When AgCuAl3 (R3m) is calculated with MACE-MPA-0 (machine-learned potential), the volume is 15.7 Å³/atom.
We ran SevenNet-l3i5 (machine-learned potential) on CuAu2AgSn4 (P2/m) and found that its formation energy is -0.10 eV/atom.
When a sheet of WMoS3Se is calculated with PBE (remark: doubtful), the electron affinity is 4.16 eV.
When MnFePdNi5 (P4/mmm) is calculated with PBEsol, the lattice constant a is 3.578 Å, the lattice constant c is 7.083 Å, the density is 9.352 g/cm³, the mean distance to the nearest neighbour is 2.497 Å, the shortest distance from Mn to its first shell of neighbours is 2.486 Å and the longest distance from Mn to its first shell of neighbours is 2.530 Å.
We ran PBE on La2FeScO6 (R-3) (under uniaxial strain of +3% in the [0001] direction, other dimensions fixed) (remark: doubtful: the cells may be in different spin or electronic states, so their differences needn't come from the stated change) and found that its density of states within about 0.2 eV of the Fermi level is 0.832 states/eV per atom, its spin polarisation near the Fermi level is -17.20 %, its largest spin moment on one atom is 2.259 μB, its energy relative to the unstrained cell is 34.67 meV/atom and its uniaxial stress, positive in tension is 4.353 GPa.
We ran GW (G₀W₀@PBE) on barium sulfide (P6_3/mmc) (NiAs-type input structure) and found that its theoretical smallest direct gap is 3.718 eV. Experiment gives BaS (NaCl type, Fm-3m) a smallest direct gap of 3.94 eV (single crystal, 2 K, direct gap at X point).
When NaAgCl2 (P4/mmm) is calculated with r²SCAN, the lattice constant a is 3.931 Å, the lattice constant c is 5.546 Å, the density is 3.910 g/cm³ and the mean distance to the nearest neighbour is 2.773 Å.
When MnFeCo3Ni3 (R-3m) is calculated with PBE, the magnetic moment is 1.41 μB/atom.
We ran PET-OMat-S (machine-learned potential) on ZrCoAs (F-43m) and found that its bulk modulus is 133 GPa.
When HfVNb2N4 (Pmm2) is calculated with r²SCAN, the density is 9.442 g/cm³, the mean distance to the nearest neighbour is 2.160 Å, the lattice constant a is 2.970 Å, the lattice constant b is 5.452 Å, the lattice constant c is 5.118 Å and the mean distance from the V site to its 6 nearest neighbours is 2.135 Å.
When CuSbH4 (Cmmm) is calculated with PBE, the density of states at the Fermi level is 0.200 states/eV per atom.
When Rb3FeTi7O17 (Cm) is calculated with PBE+U, the largest spin moment on one atom is 4.290 μB.
When dinickel germanide (P6_3/mmc) is calculated with PBEsol, the density of states within about 0.2 eV of the Fermi level is 0.592 states/eV per atom.
When Ta2MoCN2 (Amm2) is calculated with r²SCAN, the volume is 11.4 Å³/atom.
We ran PET-OMAD-S (machine-learned potential) on YAlN2 (Cm) (Pm order with 50% unlike pairs) and found that its volume is 14.1 Å³/atom.
We ran PBEsol on HfZr2Nb2N5 (R3m) (same cell size and shape as HfTi2Nb2N5) and found that its density of states within about 0.2 eV of the Fermi level is 0.317 states/eV per atom.
We ran PBE on Mn2FeCuSb2 (R3m) and found that its density of states within about 0.2 eV of the Fermi level is 0.448 states/eV per atom, its spin polarisation near the Fermi level is 97.59 % and its largest spin moment on one atom is 3.663 μB.
When Bi2Cr4O9 (Pbam) is calculated with r²SCAN, the largest spin moment on one atom is 2.930 μB.
When Ta2NbWC4 (P-6m2) (biaxially strained by -3% in the (0001) plane) is calculated with SCAN, the density of states within about 0.2 eV of the Fermi level is 0.594 states/eV per atom.
We ran r²SCAN on Ti3MoN2 (Imm2) (uniaxially strained by +1.5% along [001]) and found that its lattice constant a is 4.141 Å, its lattice constant b is 4.177 Å, its lattice constant c is 8.724 Å, its density is 5.888 g/cm³, its mean distance to the nearest neighbour is 2.040 Å and its shortest distance from N to its first shell of neighbours is 1.997 Å.
We ran PBE+D3 on ZnSnO2 (P4mm) (remark: doubtful) and found that its electron effective mass is 0.32 m_e.
We ran vdW-DF-C09 on VIrSi (P-62m) and found that its density of states within about 0.2 eV of the Fermi level is 0.899 states/eV per atom, its spin polarisation near the Fermi level is 31.61 % and its largest spin moment on one atom is 1.154 μB.
We ran rev-vdW-DF2 on a sheet of Hf3TiSe8 (+1% uniaxial strain in its plane, at right angles to a shortest lattice vector) and found that its electron affinity is 5.38 eV.
When a freestanding sheet of chromium sulfide bromide (uniaxial ΔL/L_0 = +1.2% along the in-plane direction orthogonal to a shortest lattice vector) is calculated with MS2, the magnetic moment is 1.00 μB/atom.